DFT results

- trigonal Sc7Ti3B12N3Cl (No. 156): r2SCAN theoretical VBM–CBM gap 0.00 eV
- hexagonal CsNa2CaPt6B2 (No. 191), face: (0 0 1): r²SCAN, with faces that a learned potential relaxed and DFT didn't E_form of a 5 nm particle from MLFF-relaxed slabs not re-relaxed in DFT -0.386 eV atom⁻¹
- triclinic TlRh3O6 (No. 2): r2SCAN volumetric mass density 7.62 g/cm³, ΔE vs. competing phases -3 meV/atom, cohesion energy 4.48 eV atom⁻¹, density of states at the Fermi level 0.22 per eV per atom
- tetragonal CuGaGeSiP4 (No. 82): r²SCAN+rVV10 volume 18.7 Å³/atom
- orthorhombic Na2AlF5 (No. 63): HSE06 theoretical VBM–CBM gap 8.75 eV
- tetragonal YPt4Al (No. 139): r2SCAN incompressibility 188 GPa
- trigonal LiGe6(BF4)N6F6 (No. 147): DD-RSH-CAM with spin-orbit coupling theoretical DD-RSH-CAM minimum direct gap minus fundamental gap 0.00 eV
- monoclinic MgSc2Si2O8 (No. 14): r2SCAN volumetric mass density 3.25 g/cm³, ΔE vs. competing phases 29 meV/atom, cohesion energy 6.57 eV atom⁻¹
- tetragonal LaTh (No. 123), (001) face: r2SCAN (remark: on the La side of (001), C next to La, H to La and Th) r2SCAN dissociative adsorption energy of CH4 (adjacent fragments) -0.56 eV
- La3GeTe2 (C2/m): r²SCAN+rVV10 volume 32.9 Å³/atom
- monoclinic Ra2AuI3 (No. 11), (100) face: r²SCAN+rVV10 surface energy σ 0.29 J/m²
- orthorhombic Cs3Pt4Sn2 (No. 42): r²SCAN+rVV10 (remark: the magnetic order is undecided) largest site-resolved magnetic moment 0.06 μB, volume magnetization μ_0M 0.02 T, modulus of the electron spin polarization P(E_F) 19 %